Computed values

homogeneous gas reaction in which MoCl5 and SiH(CH3)3 swap ligands to yield MoHCl4 and SiCl(CH3)3 / PW6B95-D3(BJ)//ωB97X-D3(BJ) (remark: not checked against measurements) / activation enthalpy at 298 K (from separated reactants, doublet path): 11.0 kJ/mol
amorphous In-Ga-O with In:Ga = 2:1, O atom (bonded to 2 In and 1 Ga; 3.47 Å from the defect) at an O vacancy (charge 0; the missing O was bonded to 2 In and 1 Ga; nearest metals In at 1.5 Å, In at 1.8 Å, Ga at 1.9 Å, Ga at 3.5 Å and In at 3.6 Å) / LAK on r2SCAN geometries (remark: such values missed their lab check; a learned potential made the glass) / quadrupole coupling C_Q of ¹⁷O: 5.40 MHz
amorphous mixed oxide of indium, gallium and zinc in the atomic proportions 2:1:1, Ga atom (bonded to 4 O; 2.35 Å from the defect) at interstitial H (charge -1; as H on metal; nearest metals In at 1.8 Å, Ga at 2.4 Å, In at 2.6 Å, In at 3.2 Å and Zn at 3.4 Å) / HSE06 on r2SCAN geometries (remark: such values missed their lab check; a learned potential made the glass; usually not the lowest form at this charge; includes a lasting rearrangement of the glass) / quadrupole coupling C_Q of ⁷¹Ga: -14.7 MHz
diffusion of V_Al along the Σ3 (111) symmetric tilt grain boundary with a [1-10] tilt axis in CsCl-type IrAl / DFT (PBEsol) (remark: not checked against measurements) / segregation energy from the same defect in bulk IrAl (negative if bound): 1.70 eV
tetragonal (P42/nmc) Hf0.5Zr0.5O2 with Y on 6.25% of the cation sites and compensating vacancies on 1.56% of the O sites, clamped to the polar phase's (111) plane at 0% biaxial strain, in its own lowest orientation, one quasi-random Hf15Zr15Y2O63 cell / DFT (PBEsol) (remark: the same calculation in r2SCAN+rVV10 missed its lab check) / mean static permittivity (at fixed strain): 45.0 / static permittivity normal to the film (at fixed strain, with its fourfold axis at about 55° to the film's normal): 43.1 / lowest principal static permittivity (at fixed strain): 21.8 / middle principal static permittivity (at fixed strain): 55.7 / highest principal static permittivity (at fixed strain): 57.6
the gas-phase dissociative ionization e⁻ + Zn(OMe) → Zn + OCH3⁺ (rearranged) + 2 e⁻ / ωB97M-V//ωB97X-D3(BJ) (remark: not checked against measurements) / thermochemical threshold energy at 0 K: 8.24 eV
SiH2I adsorbed on Si-terminated ZrSi2(021) (axes c < a < b) / rev-vdW-DF2 / net Bader charge on the adsorbate: -0.28 e / work function change on adsorption (one adsorbate per 0.92 nm²): -0.11 eV / highest harmonic wavenumber of the adsorbate: 2157 cm-1
AlCl3(PH3) → AlCl2(PH3) + Cl (gas phase) / B2GP-PLYP-D3(BJ)//ωB97X-D3(BJ) (remark: not checked against measurements) / bond dissociation energy at 0 K: 5.17 eV
a single Sn adatom on bare GaN(10-10), unreacted with the surface / DFT (PBEsol) (remark: the same calculation in r2SCAN+rVV10 missed its lab check; the program warned about an electronic state) / binding energy against the free atom (positive if bound): 2.86 eV
gas-phase reaction SiCl(CH3)3 + Si(O)(OSiH3)2 → Si(CH3)3(OSiCl(OSiH3)2), second reactant: a molecular model of a silanone, which is an Si=O; surface modeled: silica / collision theory for hard spheres 5 Å across (remark: not checked against measurements; no saddle was found, and the real rate may be far lower) / log10 of an upper bound on the rate constant in cm³ molecule⁻¹ s⁻¹ (100 °C, high-pressure limit): -9.5 / log10 of an upper bound on the rate constant in cm³ molecule⁻¹ s⁻¹ (200 °C, high-pressure limit): -9.5 / log10 of an upper bound on the rate constant in cm³ molecule⁻¹ s⁻¹ (300 °C, high-pressure limit): -9.5 / log10 of an upper bound on the rate constant in cm³ molecule⁻¹ s⁻¹ (400 °C, high-pressure limit): -9.4
diamond (C), B–vacancy pair (V_{C}–B_{C}), charge 0, spin 1/2, about Cs symmetry, nucleus: B with 3 C at 1.55 Å, part of the defect, 2.69 Å from the atom with the most spin / PBEsol on HSE06 geometries (remark: may be spin-contaminated) / isotropic ¹¹B hyperfine coupling a: -2.56 MHz / axial ¹¹B hyperfine coupling b (A∥ = a + 2b): -0.24 MHz / quadrupole coupling eQVzz/h of ¹¹B: 4.67 MHz / net spin on the atom (in its Voronoi cell): -0.006 electrons
the hcp Ru(0001) / 12.3 C atoms per nm² / hcp Ru(0001) junction, listed from the bottom up, close-packed rows parallel / LAK + Landauer transport (remark: the same calculation in r2SCAN missed its lab check on sharp joins of pure metals; an idealized interface) / specific resistance: 0.577 fΩ m² / mean electron reflection probability: 49.6 % / Landauer conductance per area: 0.8602 ×10¹⁵ S/m²
amorphous Ga-Zn-O with Ga:Zn = 5:1, Ga atom (neighbours O at 1.82, 1.85, 1.93 and 2.12 Å; nearest metal Ga at 2.78 Å; 1.74 Å from the defect) with the most spin in its sphere at an O vacancy (charge +1; the missing O was bonded to 2 Ga and 1 Zn; nearest metals Ga at 1.6 Å, Ga at 1.7 Å, Zn at 2.2 Å, Ga at 2.9 Å and Ga at 3.2 Å) / r2SCAN meta-GGA (remark: a learned potential made the glass; this form is never the stable one in HSE06) / net s spin on the atom (in its PAW sphere): 0.063 electrons / net p spin on the atom (in its PAW sphere): 0.054 electrons / net d spin on the atom (in its PAW sphere): 0.011 electrons
reaction MoO2Cl2(g) + CH3OH(g) → Mo(s) + HCHO(g) + O2(g) + 2 HCl(g) / ωB97M-V with measured sublimation enthalpies (remark: this method missed its lab check) / reaction enthalpy at 298 K: 4.75 eV
dissociation of adsorbed CH3NH into adsorbed CH2NH and H on Co(0001) / harmonic transition-state theory on rev-vdW-DF2 (remark: this method missed its lab check on barriers) / log10 of the forward rate constant in s⁻¹ (200 °C): 7.0 / log10 of the forward rate constant in s⁻¹ (300 °C): 8.0 / log10 of the forward rate constant in s⁻¹ (400 °C): 8.7 / log10 of the backward rate constant in s⁻¹ (300 °C, per site at unit coverages): 6.2
polar Pca2₁ phase of Hf0.5Zr0.5O2 with 6.25 cat.% La and compensating vacancies on 1.56% of O sites, (001) thin film under 0% epitaxial strain, equal biaxial, one Hf15Zr15La2O63 SQS supercell, single-domain, Cartesian 1 along the longest lattice vector of the polar cell, 3 along +P with fluorite as the zero of polarization / r2SCAN+rVV10 / clamped-ion piezoelectric constant e33: 0.60 C/m² / internal-strain part of the piezoelectric constant e33: -2.13 C/m² / clamped-ion elastic constant C33: 422 GPa